compound	symmetry	case	theory	hole effective mass (harmonic mean over directions) [m_0]
FeSSe	P2/m	1 + 1 superlattice	RPBE	0.716